Simulation summary

PBEsol + transition-state theory with r2SCAN vibrations run on AlPd (space group P213), Pd-rich by 0.2 at.% (remark: the same calculation in r2SCAN missed its lab check on diffusion in compounds) finished: Arrhenius activation energy at 300 °C of the net-transport (not tracer) diffusivity of whole formula units = 2.11 eV, log10 of the net-transport (not tracer) diffusivity of whole formula units in cm²/s at 100 °C = -33.0, log10 of the net-transport (not tracer) diffusivity of whole formula units in cm²/s at 300 °C = -23.0, log10 of the net-transport (not tracer) diffusivity of whole formula units in cm²/s at 400 °C = -20.3
DFT (r2SCAN) run on dititanium nitride (Ti2N) (space group P42/mnm), Ru interstitial (remark: not checked against measurements; a lower, disordered structure isn't counted) finished: solution energy (against bulk Ru) = 4.37 eV
RPBE//r2SCAN+rVV10 run on Cu(111) (clean surface), reaction Hacac → C5H7O2* + H* (by C-H scission; Hacac = acetylacetone (enol)), surface cell area 0.88 nm² (remark: not checked against measurements) finished: reaction energy (from the separated reactants to the adsorbed products) = 1.45 eV
hybrid DFT (HSE06) run on wurtzite AlN (space group P63mc), C on N's site next to interstitial H, charge -1, spin 1/2, about Cs symmetry, nucleus: Al with 4 N at 1.90 to 1.93 Å and 1 H at 2.10 Å, 2.1 Å from the atom with the most spin, mean of 2 alike (remark: this charge is never the stable one) finished: quadrupole coupling eQVzz/h of ²⁷Al = 2.62 MHz, field-gradient asymmetry η = 0.83, net spin on the atom (in its Voronoi cell) = 0.017 electrons, net s spin on the atom (in its PAW sphere) = -0.001 electrons, net p spin on the atom (in its PAW sphere) = 0.004 electrons, net d spin on the atom (in its PAW sphere) = 0.008 electrons
HSE06 ΔSCF run on SiO2 on the polar faces of 4H-SiC, Si atom (bonded to 1 O at 1.61 Å, 2 C at 1.86 to 1.88 Å and 1 Si at 2.17 Å; bonded to the added Si; 0.6 Å into the 4H-SiC from the interface at the Si face (0001) of 4H-SiC) at Si on C's site (charge 0; 1.1 Å into the 4H-SiC from the interface at the Si face (0001) of 4H-SiC) in a stack (remark: atoms' shifts narrowly missed their lab check; one small model of the interface; the frozen core made Si's shifts 12% too large in test molecules) finished: core-level Si 2p binding-energy shift (relative to the same atom without the defect) = -0.73 eV
r2SCAN ΔSCF run on low-density a-InGaZnO4 model with ρ = 4.75 g·cm⁻³, In atom (with a share of the trapped electrons; neighbours O at 2.12 and 2.19 Å; nearest metal In at 3.39 Å; 3.6 Å from the defect) at interstitial H (charge -1; as a hydroxyl; nearest metals Zn at 2.5 Å, In at 2.7 Å, In at 2.7 Å, Ga at 2.9 Å and Ga at 3.6 Å) (remark: not checked against measurements; a learned potential made the glass; it may ionize in a larger cell; metals trap two of the electrons, and in HSE06 such forms are almost never as stable as charge +1; without the cell's charged background, about 0.2 eV higher per unit of positive charge) finished: core-level In 3d binding-energy shift (relative to its element's mean in the defect-free film) = -0.84 eV
PBEsol (partly with r2SCAN force constants) + T-matrix and Boltzmann transport run on gallium arsenide (GaAs), substitutional P impurity at the Ga site, charge q = 0, n_def = 1×10²⁰ cm⁻³ (remark: the same calculation in r2SCAN missed its lab check; from a small supercell, whose images affect the defect strongly; the force constants are rough) finished: lattice thermal conductivity at 200 K = 20.3 W/(m K), lattice thermal conductivity at 400 K = 12.2 W/(m K), lattice thermal conductivity at 600 K = 8.76 W/(m K)
PBEsol on HSE06 geometries run on β-Si3N4 (space group P63/m), interstitial O, charge +1, spin 1/2, about C1 symmetry, nucleus: N with 3 Si at 1.70 to 1.75 Å, 3.29 Å from the atom with the most spin finished: isotropic ¹⁴N hyperfine coupling a = 5.22 MHz, axial ¹⁴N hyperfine coupling b (A∥ = a + 2b) = 1.53 MHz, quadrupole coupling eQVzz/h of ¹⁴N = -2.03 MHz, net spin on the atom (in its Voronoi cell) = 0.028 electrons
hybrid DFT (HSE06) run on diamond cubic Si (space group Fd-3m), Zn on Si's site next to interstitial C, charge -1, spin 1/2, about C2v symmetry, nucleus: Si with 1 Zn at 2.29 Å and 3 Si at 2.32 to 2.33 Å, 3.5 Å from the atom with the most spin, mean of 2 alike (remark: a lower, rearranged state exists; the isotropic part lacks core polarization) finished: principal ²⁹Si hyperfine value (smallest in size) = -53.5 MHz, principal ²⁹Si hyperfine value (middle in size) = -53.5 MHz, principal ²⁹Si hyperfine value (largest in size) = -66.5 MHz
r2SCAN+rVV10//rev-vdW-DF2 run on Al(acac) adsorbed on Ru(0001), acac: acetylacetonate (remark: the same calculation in rev-vdW-DF2 missed its lab check) finished: formation energy (against Al(s), CH4(g), H2O(g) and H2(g)) = 2.15 eV
transition-state theory on HSE06-D3(BJ)//r2SCAN+rVV10 run on a-Al2O3 (7.2 OH/nm²), HfCl4 adsorbed on a full inhibitor layer of butylphosphonic acid (bound by BuPO3H2 + OH* → PC4H10O3* + H2O; 5.4 per nm²), 1.11 nm² surface unit cell, gas-phase pressure of 10 Pa (remark: not checked against measurements; one patch of a glass that a learned potential made; the reference layer relaxed to a lower form; the slab has a lower form; with estimated vibrations) finished: log10 of the equilibrium fractional coverage by the intact molecule, ignoring reactions (250 °C) = -8.8
hybrid DFT (HSE06) run on 4H-silicon carbide, Si self-interstitial, 4H polytype, charge +3, spin 1/2, about C3v symmetry, nucleus: Si with 4 C at 1.83 to 2.06 Å and 1 Si at 2.36 Å, 2.36 Å from the atom with the most spin, mean of 3 alike (remark: this charge is never the stable one; the isotropic part lacks core polarization) finished: isotropic ²⁹Si hyperfine coupling a = -48.9 MHz, axial ²⁹Si hyperfine coupling b (A∥ = a + 2b) = 0.45 MHz